Relaxed structures from a DFT study of interstitial H at the Si core of the 30° Shockley partial in SiC (F-43m)

They can include metastable forms and reference structures, such as a clean host or a free molecule. Learned potentials proposed many of the starting structures, and made any amorphous part.

The defect in the dipole's cell (C288HSi288, charge -3), relaxed in r2SCAN:
577
Lattice="16.4965 -15.1155 0.7512 15.6266 15.1155 -0.6638 0 0 12.3218" pbc="T T T"
C 9.608 7.23 -0.273
Si 20.338 5.344 -0.17
C 20.32 7.225 -0.173
Si 11.403 7.854 -0.19
Si 22.09 7.859 -0.227
C 11.424 9.749 -0.168
Si 13.272 2.822 -0.094
C 13.221 4.71 -0.146
C 18.57 4.714 -0.128
Si 15.002 5.334 -0.126
C 14.985 7.223 -0.135
Si 16.765 7.847 -0.13
C 16.771 9.736 -0.103
Si 13.217 10.368 -0.108
Si 18.547 10.36 -0.121
C 18.569 12.246 -0.069
Si 11.67 0.3 0.041
C 13.271 12.262 -0.036
Si 15.066 12.896 -0.016
C 9.973 -0.363 0.116
Si 9.991 -2.251 0.231
Si 20.635 -2.193 0.169
C 22.521 -5.334 0.318
C 24.322 -2.76 0.335
Si 8.253 -4.814 0.37
Si 24.319 -4.685 0.38
C 8.273 -2.994 0.364
C 6.462 -5.392 0.456
Si 4.706 -2.234 0.55
Si 26.148 -2.178 0.651
C 4.735 -0.338 0.66
Si 3.049 0.319 0.747
C 31.684 -0.322 0.846
Si 29.928 0.317 0.898
C 3.237 2.209 0.916
C 26.305 -0.285 0.955
Si 5.06 2.823 0.977
Si 26.522 2.895 1.137
C 5.098 4.714 1.058
C 26.544 4.767 1.17
Si 6.906 5.323 1.188
Si 8.708 7.877 1.241
C 7.367 -0.501 1.262
C 8.784 2.145 1.317
C 24.751 2.348 1.254
C 10.524 4.703 1.326
Si 22.992 5.387 1.286
C 22.982 7.256 1.296
Si 10.565 2.812 1.382
Si 21.266 2.845 1.396
C 15.902 4.711 1.421
C 21.233 4.73 1.362
Si 12.31 5.335 1.378
Si 17.673 5.338 1.412
C 12.304 7.226 1.363
C 17.657 7.224 1.405
Si 19.43 7.849 1.378
Si 14.088 7.851 1.402
C 14.106 9.742 1.432
C 19.431 9.731 1.4
Si 15.89 10.367 1.448
C 23.085 -0.306 1.487
Si 19.596 0.316 1.544
C 14.178 2.195 1.468
C 19.513 2.205 1.459
Si 15.946 2.823 1.468
C 15.935 12.259 1.51
Si 17.72 12.893 1.499
C 12.523 -0.327 1.618
C 17.842 -0.318 1.578
Si 9.003 0.269 1.572
Si 14.277 0.308 1.579
Si 24.725 0.527 1.591
C 14.402 -12.902 1.694
Si 16.185 -12.271 1.674
C 16.231 -10.383 1.733
Si 18.019 -9.752 1.744
Si 16.218 -4.718 1.739
C 16.172 -2.836 1.686
Si 12.61 -2.21 1.708
Si 17.941 -2.204 1.68
Si 12.69 -9.735 1.782
C 12.69 -7.857 1.8
C 18.032 -7.865 1.766
Si 14.465 -7.229 1.768
Si 19.821 -7.235 1.8
C 14.445 -5.349 1.755
C 19.81 -5.347 1.779
Si 10.889 -4.733 1.819
Si 21.599 -4.711 1.826
C 10.854 -2.854 1.783
C 21.556 -2.822 1.756
Si 7.361 -2.303 1.844
Si 23.333 -2.162 1.783
C 23.416 -7.886 1.917
Si 9.135 -7.246 1.899
C 9.124 -5.378 1.913
C 25.219 -5.328 1.967
Si 5.576 -4.764 2.011
C 5.589 -2.892 2.04
Si 27.021 -4.728 2.113
Si 5.799 0.276 2.117
C 27.067 -2.832 2.188
Si 28.881 -2.218 2.263
C 2.19 -0.327 2.28
Si 0.442 0.315 2.329
C 29.03 -0.321 2.417
Si 27.293 0.322 2.506
C 5.988 2.153 2.508
C 27.378 2.226 2.646
Si 25.659 5.387 2.733
Si 7.821 2.747 2.782
Si 23.887 2.947 2.823
C 7.814 4.663 2.764
C 23.875 4.801 2.815
Si 9.608 5.325 2.84
C 9.605 7.232 2.81
C 22.16 2.228 2.935
C 13.217 4.707 2.934
Si 20.34 5.347 2.911
C 14.986 7.223 2.945
C 20.322 7.23 2.907
Si 11.4 7.855 2.891
Si 22.093 7.867 2.853
C 11.417 9.752 2.915
Si 22.217 0.332 3.036
C 11.481 2.183 2.965
C 16.853 2.197 3.018
Si 13.266 2.817 2.988
Si 18.616 2.828 2.994
C 18.571 4.715 2.951
Si 15.001 5.332 2.955
Si 16.767 7.849 2.95
C 16.777 9.739 2.976
Si 13.211 10.369 2.975
Si 18.557 10.365 2.958
C 13.263 12.263 3.045
C 18.6 12.257 3.01
C 15.188 -0.322 3.125
C 20.482 -0.311 3.111
Si 11.587 0.301 3.133
Si 16.943 0.308 3.105
Si 15.057 12.895 3.065
C 17.06 -12.905 3.204
Si 18.857 -12.273 3.215
C 13.51 -2.842 3.246
C 18.852 -2.833 3.244
Si 15.272 -2.208 3.215
C 9.79 -0.344 3.216
Si 13.528 -12.265 3.254
C 13.567 -10.376 3.306
C 18.906 -10.385 3.285
Si 20.705 -9.76 3.34
Si 15.347 -9.747 3.283
C 15.354 -7.862 3.304
Si 17.138 -7.233 3.303
C 11.785 -5.358 3.345
C 17.118 -5.348 3.287
Si 13.555 -4.722 3.296
Si 18.901 -4.72 3.302
Si 9.947 -2.218 3.316
Si 20.63 -2.198 3.261
C 10.031 -7.865 3.413
C 20.722 -7.866 3.355
Si 11.803 -7.233 3.353
Si 22.52 -7.236 3.431
C 22.52 -5.329 3.39
C 24.329 -2.747 3.4
C 6.454 -5.374 3.537
Si 8.218 -4.734 3.456
Si 24.319 -4.679 3.48
C 8.178 -2.817 3.457
Si 4.768 -2.243 3.627
Si 26.175 -2.19 3.733
C 4.946 -0.35 3.717
Si 3.147 0.303 3.809
C 31.655 -0.323 3.932
C 26.418 -0.316 4.05
Si 29.905 0.317 3.989
Si 24.77 0.526 3.954
C 3.26 2.197 3.99
Si 5.075 2.812 4.05
C 5.104 4.707 4.131
Si 26.535 2.902 4.222
C 24.78 2.343 4.34
C 26.55 4.772 4.252
Si 6.908 5.322 4.264
Si 8.702 7.891 4.325
C 8.75 2.127 4.417
C 10.517 4.692 4.406
C 21.232 4.731 4.442
Si 22.99 5.39 4.373
C 12.302 7.223 4.441
C 22.981 7.258 4.377
C 14.18 2.194 4.546
C 19.509 2.207 4.539
Si 10.551 2.797 4.47
Si 15.948 2.823 4.547
Si 21.263 2.845 4.481
C 15.902 4.71 4.501
Si 12.307 5.331 4.457
Si 17.673 5.337 4.492
C 17.656 7.222 4.485
Si 14.088 7.849 4.482
Si 19.429 7.847 4.459
C 14.108 9.741 4.508
C 19.427 9.728 4.484
Si 15.891 10.367 4.525
C 23.189 -0.263 4.584
Si 14.281 0.307 4.643
Si 19.585 0.319 4.634
C 15.936 12.259 4.584
Si 17.722 12.894 4.57
C 12.53 -0.33 4.666
C 17.834 -0.319 4.662
C 14.395 -12.902 4.775
Si 16.18 -12.269 4.755
C 16.228 -10.382 4.814
Si 18.016 -9.749 4.825
C 18.03 -7.863 4.846
C 14.445 -5.348 4.838
Si 16.219 -4.719 4.821
C 10.855 -2.859 4.838
C 16.168 -2.836 4.768
C 21.574 -2.808 4.837
Si 12.611 -2.213 4.775
Si 17.935 -2.205 4.762
Si 8.931 0.262 4.823
Si 12.693 -9.732 4.864
C 12.692 -7.855 4.883
Si 14.466 -7.228 4.85
Si 19.82 -7.232 4.882
C 19.806 -5.342 4.855
Si 10.89 -4.736 4.886
Si 21.597 -4.709 4.901
Si 23.37 -2.13 4.865
C 23.417 -7.891 4.993
Si 9.135 -7.248 4.961
C 9.125 -5.382 4.958
C 25.203 -5.317 5.069
Si 5.573 -4.769 5.104
Si 7.338 -2.296 5.106
Si 27.007 -4.727 5.203
C 5.576 -2.902 5.153
C 27.072 -2.833 5.277
Si 28.877 -2.214 5.35
C 2.202 -0.325 5.324
Si 0.449 0.315 5.385
Si 5.722 0.293 5.37
C 29.007 -0.315 5.519
Si 27.249 0.336 5.607
C 5.956 2.177 5.607
C 7.339 -0.491 5.683
C 27.378 2.232 5.731
C 7.807 4.673 5.846
Si 25.655 5.389 5.813
Si 7.802 2.764 5.873
Si 23.892 2.902 5.894
C 23.879 4.778 5.89
Si 9.607 5.324 5.918
C 9.609 7.225 5.884
Si 22.09 7.859 5.934
C 11.497 2.185 6.042
C 22.157 2.226 6.012
C 13.221 4.71 6.014
C 18.57 4.713 6.033
Si 15.002 5.334 6.035
Si 20.338 5.344 5.992
C 14.985 7.223 6.026
C 20.32 7.225 5.988
Si 16.764 7.847 6.031
Si 11.402 7.855 5.97
C 11.43 9.75 5.99
Si 18.547 10.36 6.039
Si 22.258 0.335 6.107
C 16.85 2.196 6.1
Si 13.272 2.823 6.066
Si 18.615 2.826 6.076
C 16.771 9.736 6.057
Si 13.218 10.369 6.051
C 18.569 12.246 6.093
C 13.271 12.262 6.124
Si 15.066 12.896 6.144
C 15.173 -0.321 6.208
C 20.497 -0.3 6.171
Si 11.67 0.3 6.202
Si 16.935 0.307 6.187
C 17.062 -12.906 6.277
Si 13.527 -12.265 6.338
Si 18.86 -12.275 6.29
C 13.5 -2.838 6.328
C 18.848 -2.832 6.318
Si 15.267 -2.207 6.296
Si 20.623 -2.186 6.332
C 9.973 -0.363 6.277
C 13.567 -10.376 6.387
C 18.906 -10.388 6.36
Si 20.704 -9.766 6.416
Si 15.347 -9.747 6.365
C 15.355 -7.863 6.385
C 20.717 -7.876 6.434
Si 11.799 -7.229 6.434
Si 17.139 -7.232 6.385
C 11.776 -5.351 6.426
C 22.49 -5.361 6.438
C 17.121 -5.348 6.368
Si 13.55 -4.72 6.377
Si 18.909 -4.72 6.387
C 24.35 -2.699 6.434
Si 9.992 -2.251 6.393
C 10.022 -7.853 6.493
Si 22.511 -7.242 6.501
Si 8.254 -4.814 6.531
C 8.273 -2.994 6.525
C 6.462 -5.392 6.617
Si 24.268 -4.64 6.619
Si 4.706 -2.234 6.712
Si 26.147 -2.166 6.8
C 4.735 -0.338 6.821
Si 3.049 0.319 6.907
C 31.684 -0.322 7.007
C 26.311 -0.278 7.119
Si 29.927 0.317 7.059
C 3.236 2.209 7.077
Si 5.06 2.823 7.137
C 5.098 4.712 7.219
Si 26.52 2.893 7.298
C 26.544 4.766 7.331
Si 6.905 5.326 7.348
C 7.367 -0.501 7.424
C 24.751 2.343 7.417
Si 22.992 5.387 7.447
Si 8.717 7.873 7.403
C 8.784 2.145 7.478
Si 10.565 2.811 7.543
C 10.524 4.702 7.486
C 21.234 4.729 7.523
Si 12.31 5.335 7.538
C 12.304 7.227 7.523
C 22.982 7.256 7.457
Si 19.43 7.849 7.539
C 23.084 -0.327 7.646
C 14.178 2.195 7.629
C 19.513 2.206 7.62
Si 15.947 2.823 7.629
Si 21.269 2.842 7.558
C 15.901 4.711 7.582
Si 17.673 5.338 7.573
C 17.657 7.223 7.566
Si 14.088 7.852 7.563
C 14.107 9.743 7.591
C 19.43 9.731 7.561
Si 15.89 10.368 7.608
C 17.842 -0.319 7.739
Si 9.002 0.27 7.733
Si 14.278 0.308 7.741
Si 19.598 0.317 7.706
Si 24.716 0.515 7.749
C 15.935 12.259 7.671
Si 17.72 12.893 7.66
Si 16.185 -12.271 7.835
C 16.171 -2.836 7.848
Si 17.94 -2.206 7.84
C 12.523 -0.327 7.779
C 14.402 -12.902 7.855
C 16.231 -10.383 7.894
Si 18.018 -9.752 7.905
Si 12.69 -9.735 7.943
C 18.032 -7.866 7.927
Si 14.466 -7.229 7.929
C 14.446 -5.349 7.916
C 19.82 -5.344 7.939
Si 16.221 -4.719 7.9
C 10.854 -2.854 7.944
C 21.514 -2.8 7.904
Si 12.611 -2.21 7.869
Si 23.339 -2.247 7.935
C 12.69 -7.857 7.961
Si 19.822 -7.229 7.96
Si 10.89 -4.733 7.98
Si 21.644 -4.694 7.982
H 23.431 -4.024 8.023
Si 7.361 -2.303 8.005
C 23.416 -7.884 8.077
Si 9.135 -7.246 8.06
C 9.124 -5.378 8.074
C 25.266 -5.359 8.132
Si 5.576 -4.764 8.172
C 5.589 -2.892 8.201
Si 27.031 -4.733 8.274
C 27.067 -2.831 8.345
Si 5.799 0.275 8.278
Si 28.879 -2.218 8.423
C 2.189 -0.327 8.441
Si 0.442 0.315 8.49
C 29.032 -0.32 8.578
Si 27.295 0.327 8.665
C 5.988 2.153 8.669
C 27.381 2.229 8.807
Si 7.82 2.747 8.943
C 7.813 4.663 8.925
Si 25.659 5.386 8.894
Si 23.887 2.943 8.983
C 23.875 4.799 8.976
Si 9.61 5.321 9.002
C 9.61 7.222 8.972
Si 22.093 7.867 9.014
C 11.48 2.183 9.126
C 22.161 2.223 9.098
Si 13.266 2.817 9.148
C 13.217 4.707 9.095
C 18.571 4.715 9.112
Si 15 5.333 9.116
Si 20.34 5.346 9.071
C 14.986 7.223 9.106
C 20.322 7.23 9.068
Si 16.766 7.849 9.111
Si 11.402 7.854 9.052
C 16.777 9.74 9.137
C 11.429 9.752 9.078
Si 13.216 10.37 9.137
Si 18.557 10.365 9.119
Si 22.225 0.318 9.187
C 16.853 2.197 9.18
Si 18.616 2.827 9.156
C 13.262 12.264 9.207
C 18.6 12.257 9.171
Si 15.056 12.896 9.226
C 15.189 -0.322 9.286
C 20.482 -0.307 9.276
Si 11.587 0.301 9.294
Si 16.944 0.308 9.266
C 17.059 -12.905 9.364
Si 13.529 -12.263 9.415
Si 18.857 -12.274 9.376
C 18.904 -10.387 9.446
Si 15.348 -9.747 9.444
C 17.121 -5.348 9.449
C 13.51 -2.842 9.408
C 18.848 -2.834 9.408
Si 15.273 -2.208 9.377
Si 20.622 -2.194 9.412
C 9.79 -0.344 9.377
C 13.567 -10.375 9.467
Si 20.703 -9.762 9.499
C 15.355 -7.862 9.466
C 20.718 -7.872 9.515
Si 11.803 -7.233 9.514
Si 17.139 -7.232 9.463
C 11.785 -5.358 9.506
Si 13.555 -4.722 9.457
Si 18.91 -4.722 9.457
Si 9.947 -2.218 9.477
C 10.031 -7.865 9.574
Si 22.516 -7.244 9.596
C 22.505 -5.36 9.582
Si 8.218 -4.734 9.617
Si 24.297 -4.659 9.577
C 8.178 -2.817 9.617
C 24.366 -2.724 9.599
C 6.454 -5.374 9.698
Si 4.767 -2.243 9.788
Si 26.184 -2.182 9.897
C 4.946 -0.35 9.878
Si 3.147 0.304 9.97
C 31.656 -0.323 10.093
Si 29.906 0.317 10.15
Si 24.772 0.522 10.113
C 26.426 -0.309 10.21
C 3.26 2.197 10.151
Si 5.075 2.812 10.211
C 5.104 4.707 10.292
Si 26.535 2.902 10.383
C 26.55 4.772 10.413
Si 6.909 5.32 10.427
C 24.78 2.341 10.5
Si 22.99 5.39 10.533
C 22.981 7.257 10.537
Si 8.707 7.882 10.478
C 8.75 2.127 10.578
Si 10.552 2.796 10.632
Si 21.264 2.843 10.639
C 10.517 4.692 10.569
C 21.232 4.73 10.603
Si 12.307 5.33 10.619
C 12.303 7.223 10.604
C 17.656 7.223 10.646
Si 14.088 7.849 10.644
Si 19.429 7.847 10.62
C 19.427 9.728 10.645
C 14.18 2.194 10.706
C 19.509 2.206 10.701
Si 15.948 2.823 10.707
C 15.902 4.711 10.662
Si 17.673 5.337 10.653
C 14.109 9.741 10.672
Si 15.891 10.367 10.687
C 15.936 12.259 10.746
Si 17.722 12.894 10.731
C 12.53 -0.33 10.827
C 17.835 -0.319 10.824
C 23.194 -0.269 10.755
Si 14.281 0.307 10.803
Si 19.586 0.318 10.795
C 14.395 -12.902 10.937
Si 16.18 -12.269 10.916
C 16.169 -2.836 10.931
Si 12.611 -2.213 10.936
Si 17.937 -2.205 10.924
C 16.229 -10.381 10.975
Si 12.693 -9.732 11.024
Si 18.016 -9.749 10.985
C 12.692 -7.855 11.044
C 18.031 -7.863 11.008
Si 14.466 -7.228 11.011
Si 19.821 -7.232 11.04
C 14.446 -5.348 10.999
C 19.81 -5.343 11.022
Si 10.89 -4.736 11.047
Si 16.22 -4.719 10.981
C 10.855 -2.859 10.999
C 21.577 -2.812 10.993
Si 23.37 -2.138 11.033
Si 8.932 0.262 10.984
Si 9.135 -7.248 11.121
C 9.125 -5.382 11.119
Si 21.602 -4.712 11.069
C 23.419 -7.892 11.159
C 25.218 -5.328 11.198
Si 5.572 -4.769 11.264
C 5.576 -2.902 11.314
Si 7.338 -2.296 11.266
Si 27.015 -4.729 11.356
C 27.069 -2.832 11.444
Si 28.876 -2.213 11.513
C 2.202 -0.324 11.485
Si 0.45 0.315 11.546
Si 5.722 0.293 11.531
C 29.008 -0.315 11.682
C 7.339 -0.491 11.843
Si 27.25 0.337 11.766
C 5.956 2.177 11.768
C 27.378 2.232 11.894
Si 7.802 2.762 12.034
C 7.808 4.671 12.008
Si 25.655 5.389 11.974
Si 23.893 2.904 12.052
C 23.879 4.779 12.051
Si 9.607 5.324 12.082
C 11.497 2.185 12.204
C 22.158 2.228 12.174
Si 18.614 2.827 12.236
C 20.501 -0.306 12.336
Si 16.935 0.308 12.348
Si 22.254 0.341 12.258
C 16.85 2.196 12.261
C 17.063 -12.905 12.438
C 15.172 -0.321 12.369
Si 13.527 -12.265 12.499
Si 18.861 -12.274 12.451
C 13.568 -10.376 12.548
C 18.908 -10.385 12.521
Si 15.348 -9.747 12.526
C 15.356 -7.862 12.546
Si 17.139 -7.233 12.545
C 17.12 -5.348 12.53
Si 13.55 -4.719 12.538
Si 18.904 -4.719 12.543
C 13.5 -2.838 12.489
C 18.857 -2.832 12.484
Si 15.267 -2.207 12.457
Si 20.707 -9.764 12.576
C 20.723 -7.869 12.594
Si 11.799 -7.229 12.595
C 11.776 -5.351 12.587
C 10.022 -7.852 12.654
Si 22.521 -7.24 12.669
